First-principles data

| crystal | space group | system | functional | calculated VBM–CBM gap [eV] | lab value |
|---|---|---|---|---|---|
| ScAlB2N4 | R3m | on the lattice of GaAlB2N4 | SCAN | 3.0 | - |
| rock-salt scandium mononitride | Fm-3m, #225 | - | MS2 | 0.3 | band gap = 0.9 eV |